Computed values

1. pyrite-type platinum diarsenide: DFT-r2SCAN mean atoms-in-molecules (AIM) basin volume for Pt 19.3 Å^3, mean atoms-in-molecules (AIM) basin volume for As 17.5 Å^3
2. monoclinic NaScW2O8 (space group P2/c): DFT-r2SCAN mean atoms-in-molecules (AIM) basin volume for Na 8.1 Å^3, mean atoms-in-molecules (AIM) basin volume for Sc 8.5 Å^3, mean atoms-in-molecules (AIM) basin volume for W 9.0 Å^3, mean atoms-in-molecules (AIM) basin volume for O 13.8 Å^3